1. PtCu3 [Pm-3m]: PBE (remark: doubtful) electronic density of states at the Fermi level N(E_F) 0.454 states/eV per atom, mean Fermi velocity ⟨v_F⟩ 5.779 10⁵ m/s
2. trigonal ReSSe [P-3m1]: PBE electronic density of states at the Fermi level N(E_F) 0.620 states/eV per atom
3. PNbSe4 [Cmmm]: RPBE electronic density of states at the Fermi level N(E_F) 0.379 states/eV per atom
4. VN [P63mc], +1.5% biaxial strain in the (0001) plane: PBE electronic density of states at the Fermi level N(E_F) 0.545 states/eV per atom, mean Fermi velocity ⟨v_F⟩ 2.296 10⁵ m/s, E(ε) − E(0) 4.037 meV per atom, average in-plane stress (tensile positive) 3.833 GPa
5. monoclinic Ni2PAs [C2/m], at p = 6 GPa: PBEsol electronic density of states at the Fermi level N(E_F) 0.422 states/eV per atom
6. tetragonal silver sodium nitride (AgNa2N) [P4/mmm]: MS2 electronic density of states at the Fermi level N(E_F) 0.224 states/eV per atom, mean Fermi velocity ⟨v_F⟩ 2.237 10⁵ m/s
7. tetragonal zirconium lead sulfide (ZrPbS) [P4/nmm], at p = 1.5 GPa: PBE (remark: doubtful) electronic density of states at the Fermi level N(E_F) 0.374 states/eV per atom
8. hexagonal barium copper telluride (Ba2CuTe3) [P-6], at p = 4 GPa: PBEsol (remark: doubtful) electronic density of states at the Fermi level N(E_F) 1.401 states/eV per atom
9. cubic rubidium tantalum chloride (Rb2TaCl6) [Fm-3m]: WC electronic density of states at the Fermi level N(E_F) 1.333 states/eV per atom
10. hexagonal Rh-Co compound RhCo [P-6m2], +1% isotropic strain within the (11-20) plane: PBE electronic density of states at the Fermi level N(E_F) 1.014 states/eV per atom, mean Fermi velocity ⟨v_F⟩ 3.768 10⁵ m/s, spin polarisation in the vicinity of the Fermi level -33.89 %, highest spin moment of any atom 1.972 μB, E(ε) − E(0) 3.433 meV per atom, average in-plane stress (tensile positive) 4.276 GPa
11. hexagonal HgSiN2 [P-6m2]: vdW-DF electronic density of states at the Fermi level N(E_F) 0.490 states/eV per atom, mean Fermi velocity ⟨v_F⟩ 3.165 10⁵ m/s
12. SnCuO2, sheet: PBEsol electronic density of states at the Fermi level N(E_F) 0.223 states/eV per atom
13. cubic Ca-Ho-Pd compound CaHoPd2 [Fm-3m], +1.5% isotropic strain within the (001) plane: PBE (remark: not the ground state; doubtful) electronic density of states at the Fermi level N(E_F) 7.838 states/eV per atom
14. SnSiGe2 [P3m1], +3% biaxial strain in the (0001) plane, other dimensions held: LDA electronic density of states at the Fermi level N(E_F) 0.069 states/eV per atom, E(ε) − E(0) 20.73 meV per atom, average in-plane stress (tensile positive) 4.327 GPa
15. orthorhombic Zr-Ta compound ZrTa [Cmmm]: r2SCAN+SOC electronic density of states at the Fermi level N(E_F) 1.532 states/eV per atom, mean Fermi velocity ⟨v_F⟩ 4.218 10⁵ m/s
16. monoclinic tin platinum telluride (SnPtTe4) [C2/m]: r2SCAN+rVV10 electronic density of states at the Fermi level N(E_F) 0.380 states/eV per atom
17. cubic Ni-Ag-Sn compound Ni2AgSn [Fm-3m], +0.8% isotropic strain within the (111) plane: optB88-vdW electronic density of states at the Fermi level N(E_F) 0.580 states/eV per atom, mean Fermi velocity ⟨v_F⟩ 6.151 10⁵ m/s
18. rock-salt HfC [Fm-3m]: PBE+SOC electronic density of states at the Fermi level N(E_F) 0.133 states/eV per atom
19. tetragonal yttrium indium nitride (YInN2) [P4/mmm]: PBEsol electronic density of states at the Fermi level N(E_F) 0.018 states/eV per atom, shear modulus (VRH average) 107.9 GPa, Hill-averaged Young's modulus 266.1 GPa, C11 321.1 GPa, C12 79.60 GPa, C13 98.80 GPa
20. NbTi3Si2Ge2 [Pm], -1.5% biaxial strain in the (001) plane: PBE electronic density of states at the Fermi level N(E_F) 0.624 states/eV per atom, E(ε) − E(0) 3.665 meV per atom, average in-plane stress (tensile positive) -2.491 GPa
21. L12 TaCo3, at p = 5 GPa: LDA electronic density of states at the Fermi level N(E_F) 0.868 states/eV per atom, mean Fermi velocity ⟨v_F⟩ 2.781 10⁵ m/s
22. Hg3Sn [C2/m], on the lattice of In3Sn: PBE (remark: doubtful) electronic density of states at the Fermi level N(E_F) 0.308 states/eV per atom, mean Fermi velocity ⟨v_F⟩ 9.918 10⁵ m/s
23. orthorhombic Au-Hg-Pb compound AuHgPb8 [C222], -3% isotropic strain within the (010) plane: vdW-DF-cx (remark: doubtful) electronic density of states at the Fermi level N(E_F) 0.407 states/eV per atom
24. fcc Ti: PBE electronic density of states at the Fermi level N(E_F) 1.648 states/eV per atom, mean Fermi velocity ⟨v_F⟩ 3.596 10⁵ m/s
25. HgSnN2 [P-6m2]: LAK (remark: doubtful) electronic density of states at the Fermi level N(E_F) 0.297 states/eV per atom
26. rhombohedral Ga2TeS [R-3m]: r2SCAN+rVV10 electronic density of states at the Fermi level N(E_F) 0.415 states/eV per atom, mean Fermi velocity ⟨v_F⟩ 9.647 10⁵ m/s
27. orthorhombic cobalt silicide (CoSi) [Pmmn]: PBEsol electronic density of states at the Fermi level N(E_F) 0.722 states/eV per atom, mean Fermi velocity ⟨v_F⟩ 2.658 10⁵ m/s, spin polarisation in the vicinity of the Fermi level 18.26 %, highest spin moment of any atom 0.355 μB
28. Cu [Fm-3m], +3% uniaxial strain along [111], other dimensions held: PBE+rVV10L electronic density of states at the Fermi level N(E_F) 0.307 states/eV per atom, mean Fermi velocity ⟨v_F⟩ 10.83 10⁵ m/s, E(ε) − E(0) 7.377 meV per atom, axial stress under uniaxial loading (tensile positive) 6.352 GPa
29. RuRh [R-3m]: LDA electronic density of states at the Fermi level N(E_F) 1.033 states/eV per atom, mean Fermi velocity ⟨v_F⟩ 6.333 10⁵ m/s
30. tetragonal niobium sulfide (Nb2S5) [I4/mmm]: PBE electronic density of states at the Fermi level N(E_F) 0.450 states/eV per atom, shear modulus (VRH average) 17.70 GPa, Hill-averaged Young's modulus 48.05 GPa, total-energy difference E − E_C2/m 135.6 meV per atom, Poisson's ratio (Voigt–Reuss–Hill average) 0.358, longitudinal wave speed c_L in a polycrystal 5.805 km/s
31. cubic tin germanide (SnGe) [F-43m], at p = 3 GPa: PBEsol electronic density of states at the Fermi level N(E_F) 0.018 states/eV per atom
32. MoP [P63/mmc], +1% biaxial strain in the (0001) plane: rev-vdW-DF2 electronic density of states at the Fermi level N(E_F) 0.446 states/eV per atom, mean Fermi velocity ⟨v_F⟩ 5.761 10⁵ m/s, E(ε) − E(0) 3.156 meV per atom, average in-plane stress (tensile positive) 3.455 GPa